Calculated properties

According to HSE06 hybrid DFT, an As dangling bond, one As, one Ga and one In backbond, near the Al2O3/In0.5Ga0.5As(001) interface with As-terminated In0.5Ga0.5As (0.9 Å into the In0.5Ga0.5As from interface 1, the upper As-terminated (001) face of In0.5Ga0.5As against Al2O3) (remark: one site in one model; the carrier is trapped on other atoms nearby; this method failed its lab check on Si and SiC) has a thermodynamic charge transition level ε(0/-1) referenced to the In0.5Ga0.5As valence band maximum of 0.14 eV.